First-principles data

* RbCuPdSe5 [P21/m]: DFT (r2SCAN) r2SCAN-BTE κ_l ∥ a at room temperature 1.11 W m⁻¹ K⁻¹, lattice contribution to the thermal conductivity along b at room temperature (Boltzmann transport, r2SCAN meta-GGA) 1.31 W m⁻¹ K⁻¹, phonon thermal conductivity along the c axis at room temperature from r2SCAN Boltzmann transport calculations 0.56 W m⁻¹ K⁻¹, phonon mean-free-path at a normalised accumulated thermal conductivity of 0.5 at room temperature (Peierls–Boltzmann equation, r²SCAN) 17.4 nm, κ_L (avg., isotopically pure, 300 K, r2SCAN-BTE) 0.99 W m⁻¹ K⁻¹, 4ph scattering rate Γ_4ph normalised by the total rate for heat-carrying modes at room temperature (BTE with r2SCAN force constants) 11.4 %
* Ta2NiB2 [Immm]: DFT (r2SCAN) width of the photon-energy interval showing hyperbolic behaviour 0.00 eV, chroma in the L*a*b* color space 3, CIE L* 74, red–green coordinate a* 3, CIE 1976 colour parameter b* 1, minimum plasma frequency over polarization directions 3.82 eV
* CaAu6Bi2 [P3m1]: DFT (r2SCAN) shear modulus 23 GPa, Young's modulus (Y) 65 GPa
* LiAl(CO3)2 [R-3]: r²SCAN+U shear modulus 59 GPa, Young's modulus (Y) 144 GPa